| crystal | system | method | remark | result |
|---|---|---|---|---|
| amorphous InGaZnO_x (In/Ga/Zn molar ratio 4/1/1) | O atom (neighbours Ga at 1.83 Å (which has 4 O), Zn at 1.95 Å (4 O), In at 2.08 Å (6 O); 1.52 Å from the defect) at an O vacancy (charge +2; the missing O was bonded to 2 In and 1 Ga; nearest metals Ga at 2.2 Å, In at 2.3 Å, In at 2.4 Å, Zn at 3.0 Å and In at 3.0 Å) | r²SCAN | such values missed their lab check; a learned potential made the glass; includes a lasting rearrangement of the glass | ¹⁷O quadrupole coupling constant (C_Q) 4.63 MHz; ηQ 0.33 |
| polar Pca2₁ HfO2 containing Lu on 6.25% of cation sites together with compensating O-site vacancies on 1.56% of O sites | (111) film at -2% biaxial strain, one quasi-random Hf30Lu2O63 cell | r²SCAN+rVV10 | - | effective coordination number (ECN) of Lu 6.3; mean bond length of lutetium atoms 2.199 Å; effective coordination number (ECN) of Hf 6.7; mean bond length of hafnium atoms 2.115 Å; effective coordination number (ECN) of O 3.4; mean bond length of oxygen atoms 2.118 Å |
| reaction Al(C2H5)3* → Al(C2H5)2* + C2H5* on Al-terminated γ-TiAl(110) precovered with 7.3 Br per nm² | 1.37 nm² cell | rev-vdW-DF2 | this method missed its lab check on clean surfaces' barriers; the layer has a lower arrangement that the search missed; the saddle has no imaginary mode on a rigid slab; the surface itself rearranges; may include a further rebuilding of the surface; the saddle is mainly another motion than the bond's breaking; the clean surface's value is doubtful; it binds differently on the clean surface | transition-state energy relative to that on the clean surface, both referenced to the gas phase 0.22 eV |
| restructured amorphous SiO2 surface bearing OH groups following uptake of 5.5 HF per nm² | 1.45 nm² cell | r²SCAN+rVV10 | a rebuilt layer, which a real surface needn't reach; one patch of a glass that a learned potential made | shift of the vacuum level from the unmodified surface, relative to the potential deep in the slab 0.66 eV |
| gas-phase ligand exchange CpMo(CO)2(allyl) + SiH2Cl2 → CpMo(CO)2H + SiHCl2CH2CHCH2 | - | transition-state theory with Eckart tunneling on ωB97M-V//ωB97X-D3(BJ) | not checked against measurements; part of the path wasn't followed, so the barrier may be higher | log10(k∞/cm³ molecule⁻¹ s⁻¹) at 100 °C -35.1; log10(k∞/cm³ molecule⁻¹ s⁻¹) at 200 °C -31.0; log10(k∞/cm³ molecule⁻¹ s⁻¹) at 300 °C -28.3; log10(k∞/cm³ molecule⁻¹ s⁻¹) at 400 °C -26.4 |
| H-Si(100)(2×1) with one Si-H bond on each dimer atom | one impact of a neutral 5 eV H atom, incident along the normal, aimed at a point 0.1 Å from the highest Si atom, on a line that passes 0.58 Å from H 1.4 Å above the top and 0.10 Å from Si at the top, slab at 0 K | r²SCAN molecular dynamics | the total energy wasn't well conserved; one trajectory, not a mean | kinetic energy of the atoms remaining in or on the target in the last MD frame (223 fs) 1.41 eV; potential energy change at the end of the simulation (223 fs) 1.82 eV; energy transferred to the surrounding solid, modelled by damping, over the full 223 fs trajectory 0.07 eV |
| freestanding HfO2 membrane with (112) faces and 8 cation layers, derived from the tetragonal P42/nmc polymorph | indexed on a 3.6 × 3.6 × 5.2 Å cell, with 1 × (O replaced by 2 F) on each face per 36 Å² cell | HSE06 on r²SCAN+rVV10 geometries | not checked against measurements; the bare film is only metastable; it may have no barrier to the lower form; only metastable | E(products) − E(reactants) per O replaced by 2 F when the clean slab reacts with HF and liberates H2O -3.409 eV; change in ionization potential relative to the bare film (from the bulk VBM, averaged over both surfaces) 3.02 eV |
| elementary step SiI3N(C(CH3)(NCH(CH3)2))(CH(CH3)2)(ads) → SiI2N(C(CH3)(NCH(CH3)2))(CH(CH3)2)(ads) + I(ads) on NiSi(010) with Ni/Si termination, indexed with axes b < a < c | - | RPBE//rev-vdW-DF2 | the surface itself rearranges; a lower, chelated state may have been missed; may include a sideways shift of the top layer, which this method favours; the reactant is unbound in this method, so this means little | activation barrier relative to the adsorbed reactant 0.79 eV |
| pre-reaction complex of the gas-phase ligand exchange ScBr3 + SiH2Cl2 → ScHBr2 + SiHBrCl2 | singlet | r²SCAN-D4//ωB97X-D3(BJ) | not checked against measurements | enthalpy change from the free reactants at 298 K -65.8 kJ mol⁻¹ |
| clean Ge(111)-2×2 with adatoms | reaction PH2C(CH3)3(g) → PH2* + C(CH3)3* (dissociative adsorption; PH2 goes to the Ge rest atom and C(CH3)3 to the Ge adatom) at an adatom and the nearest rest atom (bare Ge and bare Ge), 1.66 nm² cell | r²SCAN+rVV10 | this method missed its lab check on barriers; other bonds change too | reverse activation barrier Ea(rev) 1.88 eV |
| Si2H6* on Si-terminated TaSi2(10-12) precovered by CH3* at 7.9 nm⁻² | 1.53 nm² cell | rev-vdW-DF2 | this method missed its lab check on clean surfaces; the surface itself rearranges; an adsorbed state may be short-lived; it may split as it lands; an adsorbate has partly split; the layer has a lower arrangement that the search missed; it binds differently on the clean surface | E_ads − E_ads(clean surface), positive if weaker 1.12 eV |
| V_O near the interface of orthorhombic Hf0.5Zr0.5O2 with its (100) face on amorphous Al2O3 | 1.0 Å into the amorphous Al2O3 from interface 2, at a site bonded to 2 Al + 1 Zr | r²SCAN | one site in one model; the same calculation in HSE06 missed its lab check | (+1/0) charge transition level above the VBM of orthorhombic Hf0.5Zr0.5O2 3.02 eV |